Computed values

| compound | case | theory | remark | result |
|---|---|---|---|---|
| a free-standing (010) film of 6 cation layers cut from monoclinic (P21/c) ZrO2 | with 1 × (O replaced by 2 Cl) on each face per 27 Å² cell | HSE06 on r²SCAN+rVV10 geometries | not checked against measurements | surface energy σ (mean of both faces, relative to the crystal and free HCl and H2O at 0 K) 1.0 J/m2; ΔE vs. bulk m-phase (P21/c) and free HCl and H2O at 0 K 275.3 meV per cation; E_sub per substitution of 2 Cl for one O on the pristine slab, using HCl and producing H2O (negative when energetically favoured) -0.516 eV; absolute vacuum-level difference between the two surfaces 0.00 eV; change in ionization potential relative to the bare film (from the bulk VBM, averaged over both surfaces) 0.48 eV |
| isolated slab with 8 metal-atom layers built from bulk P21/c HfO2 in the (001) orientation | with 2 × (O replaced by 2 F) on each face per 26 Å² cell | LDA on r²SCAN+rVV10 geometries | not checked against measurements | surface energy σ (mean of both faces, relative to the crystal and free HF and H2O at 0 K) -1.0 J/m2; ΔE vs. bulk m-phase (P21/c) and free HF and H2O at 0 K -209.2 meV per cation; E_sub per substitution of 2 F for one O on the pristine slab, using HF and producing H2O (negative when energetically favoured) -2.470 eV; absolute vacuum-level difference between the two surfaces 0.00 eV |
| unsupported 8-cation-layer (010) slab cleaved from ferroelectric o-Hf0.5Zr0.5O2 (Pca21) | polar axis c, Hf and Zr in alternate planes, in-plane lattice relaxed, with areas as cut, bare | LDA on r²SCAN+rVV10 geometries | not checked against measurements | surface energy σ (mean of both faces) 2.0 J/m2; total energy relative to the bulk m-phase (P21/c) 462.7 meV per cation; bulk energy of the parent phase with respect to monoclinic P21/c bulk 43.3 meV per cation; absolute vacuum-level difference between the two surfaces 0.00 eV |